- tetragonal FeO7Sr3Ti (I4mm, tetragonal), neutral O vacancy (V_{O}), O-rich: r²SCAN+U defect formation energy 1.22 eV
- rhombohedral CaO2V (R-3m, rhombohedral), neutral O vacancy (Vac_{O}), O-rich: r²SCAN+U defect formation energy 6.63 eV
- VCrAlC (P-3m1), neutral C vacancy, C-rich: r2SCAN defect formation energy 0.90 eV
- La3GaO6 (Cmc21), neutral O vacancy, O-rich: HSE06 defect formation energy 4.70 eV
- monoclinic CuHoO8W2 (P2/c, monoclinic), neutral O vacancy (V_{O}), O-rich: r2SCAN defect formation energy 4.79 eV
- MgCdO2 (R-3m), neutral Cd vacancy, Cd-rich: r2SCAN defect formation energy 4.60 eV
- monoclinic Cs2Se4Si (C2/m, monoclinic), neutral Se vacancy (V_{Se}), Se-rich: r²SCAN+rVV10 defect formation energy 0.40 eV
- monazite O4PTb, neutral Tb vacancy (V_{Tb}), Tb-rich: r2SCAN defect formation energy 16.47 eV
- orthorhombic N3ScTi2 (Immm, orthorhombic), neutral N vacancy (V_{N}), N-rich: r2SCAN defect formation energy 3.44 eV
- trigonal O6Ti2Zr (P-31m, trigonal), neutral O vacancy (V_{O}), O-rich: r2SCAN defect formation energy 5.95 eV
- monoclinic Ba3Ga2O6 (C2/c, monoclinic), neutral O vacancy (V_{O}), O-rich: r2SCAN defect formation energy 3.97 eV
- tetragonal Cu4Te4Zr (I-42m, tetragonal), neutral Cu vacancy (V_{Cu}), Cu-rich: r2SCAN defect formation energy 0.33 eV
- orthorhombic AsSZr (Immm, orthorhombic), neutral S vacancy (V_{S}), S-rich: r²SCAN+rVV10 defect formation energy 3.34 eV
- monoclinic C5Hf6N (C2/m, monoclinic), neutral N vacancy (V_{N}), N-rich: r2SCAN defect formation energy 3.63 eV
- rutile GeO2 (P42/mnm), neutral Ge vacancy, Ge-rich: r2SCAN defect formation energy 11.65 eV
- monoclinic AsInSe (P21/m, monoclinic), neutral In vacancy (V_{In}), In-rich: r²SCAN+rVV10 defect formation energy 2.91 eV
- orthorhombic Br5Rb2Sb (Pnma, orthorhombic), neutral Br vacancy (V_{Br}), Br-rich: r²SCAN+rVV10 defect formation energy 2.04 eV
- CdGa4As4S (R3m), neutral S vacancy, S-rich: r²SCAN+rVV10 defect formation energy 2.78 eV
- monoclinic O2Ta (P21/c, monoclinic), neutral O vacancy (V_{O}), O-rich: r2SCAN defect formation energy 5.96 eV
- monoclinic Cd2O5Te (C2/c, monoclinic), neutral O vacancy (V_{O}), O-rich: r2SCAN defect formation energy 1.90 eV
- cubic Ag3HfTe4 (P-43m, cubic), neutral Ag vacancy (V_{Ag}), Ag-rich: r2SCAN defect formation energy 1.29 eV
- BaPd5Sb2 (Immm), neutral Ba vacancy, Ba-rich: r2SCAN defect formation energy 3.75 eV
- sanmartinite (O4WZn), neutral O vacancy (V_{O}), O-rich: PBEsol defect formation energy 4.92 eV
- tetragonal BeHgSe2 (I-42d, tetragonal), neutral Se vacancy (V_{Se}), Se-rich: r²SCAN+rVV10 defect formation energy 2.11 eV
- cubic FeIr (Pm-3m, cubic), neutral Fe vacancy (V_{Fe}), Fe-rich: r2SCAN defect formation energy 1.48 eV
- triclinic O11Sn4Zn4 (P1, triclinic), neutral O vacancy (V_{O}), O-rich: r2SCAN defect formation energy 2.90 eV
- ScAsS (P4/nmm), neutral S vacancy, S-rich: r2SCAN defect formation energy 2.77 eV
- monoclinic Ba2SiTe4 (P21/m, monoclinic), neutral Te vacancy (V_{Te}), Te-rich: r2SCAN defect formation energy 1.72 eV
- rhombohedral Bi6MoO12 (R-3, rhombohedral), neutral O vacancy (V_{O}), O-rich: r2SCAN defect formation energy 3.12 eV
- orthorhombic Hf2NZn (Cmcm, orthorhombic), neutral Zn vacancy (V_{Zn}), Zn-rich: r2SCAN defect formation energy 2.27 eV
- rhombohedral Ca3Pt2 (R-3, rhombohedral), neutral Ca vacancy (V_{Ca}), Ca-rich: r2SCAN defect formation energy 1.85 eV
- orthorhombic Ge2N3Na (Cmc21, orthorhombic), neutral N vacancy (V_{N}), N-rich: r2SCAN defect formation energy 2.06 eV